Calculated properties

| Formula | Symmetry | System | Theory | Remark | Result |
|---|---|---|---|---|---|
| 4H-silicon carbide | #186 | interstitial silver atom, overall spin moment 1 μB when the defect charge is +2, 0 μB when it is +1, metastable arrangement when it is +1 | r²SCAN | this method missed its lab check | charge-state transition level (+1/+2) referenced to the VBM 0.30 eV; charge-state transition level (+1/+2) under the CBM 2.31 eV |
| extra Na atom in porous organosilicate dielectric (SiCOH) with 2 CH3 : 3 Si | - | average of the lowest-energy sites of the cells | PBEsol on r2SCAN geometries | not checked against measurements; the glass is a bond-switching model | charge-state transition level (0/+1) referenced to the VBM 4.84 eV |
| nitrogen-for-sulfur substitution paired with a neighbouring sulfur vacancy within the same sulfur sublayer of free-standing 1L 2H-MoS2 | - | - | rev-vdW-DF2 | such values missed their lab check | charge-state transition level (0/+1) referenced to the VBM -0.11 eV; charge-state transition level (0/+1) under the CBM 1.83 eV; vacuum-referenced (+1/0) charge transition level -6.27 eV; charge-state transition level (-1/0) referenced to the VBM 0.78 eV; charge-state transition level (-1/0) under the CBM 0.95 eV; vacuum-referenced (0/-1) charge transition level -5.38 eV |
| tetragonal tin monoxide | - | interstitial molybdenum atom | r2SCAN+rVV10 with HSE06 band edges | an unsure finite-size correction; a lower state may be missing; less sure for a partly filled d or f shell; this method missed its lab check | charge-state transition level (0/+1) referenced to the VBM 0.23 eV; charge-state transition level (0/+1) under the CBM 0.04 eV |